DFT results

Formula	Symmetry	Case	Functional	Remark	Result
B$_3$N$_2$As	R32	under biaxial strain of -2.25% in the (0001) plane, other dimensions fixed	GFN1-xTB (tight binding)	doubtful: it relaxed to a cell whose proportions differ from the given one's by over 8%	strain energy per atom 17.02 meV per atom; mean in-plane stress (negative in compression) -10.66 GPa
Zr$_2$Si	I4/mcm	+2.4% [110] uniaxial strain, lateral dimensions fixed	CHGNet 0.3.0 (machine-learned potential)	-	strain energy per atom 5.613 meV per atom; uniaxial tensile stress (negative in compression) 4.008 GPa
ScPt$_2$Ga$_7$	I4/mmm	ε$_{biax}$ = -1.2% in the (110) plane	GGA-PBEsol	doubtful	strain energy per atom 2.334 meV per atom
In$_5$Ga$_2$PSb$_6$	R3m	ε$_{biax}$ = +2% in the (0001) plane	MACE-MPA-0+D3(BJ) (machine-learned potential)	-	strain energy per atom 7.148 meV per atom; mean in-plane stress (negative in compression) 1.778 GPa
BaLa$_2$O$_4$	Cmcm	+1.5% [100] uniaxial strain, lateral dimensions fixed	PET-MAD-S 1.6 (machine-learned potential)	-	strain energy per atom 2.312 meV per atom; uniaxial tensile stress (negative in compression) 2.632 GPa
In$_5$GaAs$_3$Sb$_3$	Pmm2	ε$_{biax}$ = +1.5% in the (100) plane	r²SCAN	-	strain energy per atom 4.343 meV per atom; mean in-plane stress (negative in compression) 1.507 GPa
Mg$_3$BN$_3$	P4/mmm	ε$_{biax}$ = -0.75% in the (100) plane	r²SCAN	-	strain energy per atom 1.411 meV per atom; mean in-plane stress (negative in compression) -2.638 GPa
In$_3$GaAs$_2$Sb$_2$	Amm2	ε$_{biax}$ = -2% in the (010) plane	PET-OMat-S (machine-learned potential)	-	strain energy per atom 7.243 meV per atom; mean in-plane stress (negative in compression) -1.855 GPa
In$_2$AlTeSe$_2$	Cm	ε$_{biax}$ = -1% in the (001) plane	PET-OMAD-S+D3(BJ) (machine-learned potential)	-	strain energy per atom 1.557 meV per atom; mean in-plane stress (negative in compression) -0.891 GPa
GeBi$_6$Te$_{10}$	R-3m	ε$_{biax}$ = -1.2% in the (0001) plane	GFN1-xTB (tight binding)	-	strain energy per atom 1.284 meV per atom; mean in-plane stress (negative in compression) -0.592 GPa
AuAg8	I4/mmm	+1.5% biaxial strain in the (001) plane	EAM (force field)	-	strain energy per atom 1.704 meV per atom; mean in-plane stress (negative in compression) 1.004 GPa
Sr$_3$Al$_2$Ge$_2$	Immm	ε$_{biax}$ = -0.75% in the (100) plane	PET-OMAD-S (machine-learned potential)	-	strain energy per atom 0.838 meV per atom; mean in-plane stress (negative in compression) -0.654 GPa
AuIn	Pnma	+3.6% [100] uniaxial strain, lateral dimensions fixed	HSE	doubtful	strain energy per atom 7.192 meV per atom
scheelite-type BaWO$_4$	-	applied [001]–[110] shear of +6.75%	PET-MAD-S 1.6 (machine-learned potential)	-	strain energy per atom 6.325 meV per atom; σ$_{shear}$ 1.774 GPa
Co9AgCu2	P-1	-1% biaxial strain in the (001) plane	EAM (force field)	-	strain energy per atom 1.292 meV per atom; mean in-plane stress (negative in compression) -1.778 GPa
pyrochlore In$_2$Ge$_2$O$_7$	-	uniaxial strain ∥ [110]: +1.2%	GGA-PBEsol	-	strain energy per atom 0.844 meV per atom; uniaxial tensile stress (negative in compression) 2.401 GPa